Simulation summary

gas-phase dissociative electron attachment e⁻ + nPrOH → CH2CH2OH⁻ + CH3, parent molecule: 1-propanol
functional: ωB97M-V//ωB97X-D3(BJ)
remark: not checked against measurements
thermochemical threshold at 0 K: 3.17 eV

the gas-phase dissociative ionization e⁻ + PbH → Pb + H⁺ + 2 e⁻
functional: B2GP-PLYP-D3(BJ)//ωB97X-D3(BJ)
remark: not checked against measurements; an atom's spin-orbit lowering may be too small
thermochemical threshold at 0 K: 15.45 eV

the gas-phase dissociative ionization e⁻ + CoF2(OH) → CoF(OH)⁺ + F + 2 e⁻
functional: ωB97M-V//ωB97X-D3(BJ)
remark: not checked against measurements
thermochemical threshold at 0 K: 13.27 eV

dissociative electron capture by gaseous HfOI2 to give HfOI + I⁻
functional: r2SCAN-D4//ωB97X-D3(BJ)
remark: not checked against measurements
thermochemical threshold at 0 K: 0.59 eV